Calculated properties

Task: estimate the r²SCAN result for Ir1 Mo1 O6 Ru1 (#156) (+1% biaxial strain parallel to (0001)).
Answer: lowest optical phonon at the zone centre (negative if imaginary) 148.1 cm⁻¹